When the gas-phase reaction CH2I2 → CH2I + I is calculated with PBE0-D3(BJ), the C-I distance to the leaving ligand in the reactant is 2.122 Å, the total Wiberg-Mayer bond order to the leaving ligand is 1.00, the relaxed force constant of the bond that breaks is 213 N/m, the Bader charge on the leaving ligand in the reactant is 0.08 e and the electronic dissociation energy to unrelaxed fragments is 271 kJ/mol.